Simulation summary

crystal & symmetry & case & experimental value & theory & result \\
\hline
39R-SiC & R3m & - & SiC (hexagonal, P63mc): band gap = 2.86 eV (single crystal, 300 K, indirect, optical absorption) & GGA-PBEsol & calculated band gap 1.73 eV \\
HfTe2 (hafnium(IV) telluride) & P-3m1, no. 164 & under an applied pressure of 8 GPa & - & PBE+D3(BJ) & volume 24.4 Å³/atom \\